Computed values

PBEsol+U, on the structure from r²SCAN+U predicts that FeTi₂NbO₈ (C2/m) has a clamped-ion dielectric permittivity ε(∞) of 7.77. r2SCAN meta-GGA gives MnFeIrSi (P4/nmm) a mean atomic volume of 12.2 Å³ per atom. r2SCAN meta-GGA predicts that the (111) surface of Ca6CuSn2N (Fm-3m) has an ionization potential of 3.61 eV. Boltzmann transport in two models of scattering (r²SCAN's bands fitted to HSE06's, with spin-orbit coupling) gives La₂BiO₂ (Cmcm) (temperature: 300, bands: hse06, doping: 20) a two-signed S(300 K) of -72 μV/K. r²SCAN+U gives Cu2MoO4 (P-1) a bulk modulus K of 56 GPa. r²SCAN+rVV10 predicts that LiSnB6 (Cmce) has an E_form of -0.05 eV atom⁻¹. r²SCAN+rVV10, harmonic predicts that TlSb2O6 (P-31m) has a r2SCAN wavenumber of the lowest Γ-point optical phonon (negative when imaginary) of 91 cm^-1, a highest zone-centre mode frequency from r²SCAN, neglecting LO–TO splitting of 650 cm^-1, a min. cell-doubling phonon freq. (r2SCAN, imaginary as negative) of -210 cm^-1, a r2SCAN most negative phonon frequency (0 if no imaginary modes) of -210 cm^-1 and an upper limit of the r2SCAN phonon spectrum of 657 cm^-1. AMSET without the carriers' screening of phonons (r²SCAN's bands fitted to HSE06's, with spin-orbit coupling) gives ordered PtGe₀.₇₅Si₀.₂₅Te (R3) (temperature: 300, bands: hse06, carriers: holes, doping: 19) a μh (AMSET, 300 K) of 1197 cm²/Vs, an AMSET hole mobility along the second-best axis at room temperature of 1128 cm²/Vs, a ratio of POP to total scattering rate for holes in the pristine crystal at room temperature of 90 %, a 1/τ_POP (holes, pure crystal, 300 K) of 5.9 per ps, an AMSET carrier mobility at a p-type doping level of 10¹⁹ cm⁻³ and T = 300 K of 728 cm²/Vs and a σ (p = 10¹⁹ cm⁻³, 300 K, AMSET) of 1166 S/cm. a fit to the RPA's screening (on r²SCAN's bands) gives ordered W₀.₅Mo₀.₅SeS (P6̄m2) a range-separation parameter of the model dielectric function of 1.37 Å⁻¹. HSE06 hybrid DFT predicts that Mg₃Si(BO₃)₂(CO₃)₂ (C2) has a calculated min. direct gap of 6.38 eV. r²SCAN+rVV10 predicts that VGa₃Sb₄ (P4̄3m) has a D_calc of 5.38 g/cm^3, an energy relative to competing phases of 181 meV per atom and a cohesive energy (E_coh) of 3.19 eV atom⁻¹. Boltzmann equation in r²SCAN predicts that Li₂AuTaTe₄ (P4̄2m) (temperature: 300) has a BTE-calculated mean phonon thermal conductivity κph at room temperature using the r²SCAN functional of 2.13 W/mK, a lowest principal lattice thermal conductivity at room temperature from the phonon Boltzmann equation with r2SCAN force constants of 1.39 W/mK, a ratio of κL in the most conductive direction to that in the least conductive at room temperature (Boltzmann transport, r²SCAN) of 2.62, a mean phonon Γ/ω (r2SCAN, 300 K) of 2.9 % and a ratio of coherence conductivity κc to total lattice thermal conductivity κL at room temperature (BTE with the r2SCAN functional) of 1.96 %.